Calculated properties

LAK on r2SCAN geometries run on amorphous In-Zn oxide (In:Zn = 5:1), O atom (bonded to 3 In; 3.05 Å from the defect) at an O vacancy holding two H (charge +2; as one H on metal and a hydroxyl; the missing O was bonded to 3 In; nearest metals In at 2.1 Å, In at 2.1 Å, In at 2.3 Å, In at 3.4 Å and In at 3.6 Å) (remark: such values missed their lab check; a learned potential made the glass; includes a lasting rearrangement of the glass) finished: ¹⁷O quadrupole coupling constant (C_Q) = 4.72 MHz
r2SCAN meta-GGA run on amorphous InGaZnO4 (cooled at 270 K/ps), O atom (bonded to 1 In and 2 Zn; to 1 In, 1 Ga and 2 Zn without the defect; 2.90 Å from the defect) at an O vacancy (charge 0; the missing O was bonded to 1 In, 1 Ga and 1 Zn; nearest metals Ga at 1.6 Å, In at 2.4 Å, Zn at 2.5 Å, Zn at 2.8 Å and In at 3.0 Å) (remark: such values missed their lab check; a learned potential made the glass; it may ionize in a larger cell) finished: ¹⁷O quadrupole coupling constant (C_Q) = 4.01 MHz, electric field gradient asymmetry parameter = 0.35
r2SCAN with semicore states run on a-InGaZnO (In:Ga:Zn = 1:2:1), O atom (bonded to 1 Ga and 2 Zn at 1.82 to 2.04 Å), defect-free, quenched sample 3 (remark: such values missed their lab check; a learned potential made the glass; the sign means little, as η is near 1) finished: ¹⁷O quadrupole coupling constant (C_Q) = 4.39 MHz
r2SCAN meta-GGA run on a-InGaZnO (In:Ga:Zn = 2:2:1), O atom (bonded to 2 Ga and 1 Zn at 1.81 to 2.08 Å), defect-free, quenched sample 6 (remark: such values missed their lab check; a learned potential made the glass) finished: ¹⁷O quadrupole coupling constant (C_Q) = 4.90 MHz, electric field gradient asymmetry parameter = 0.16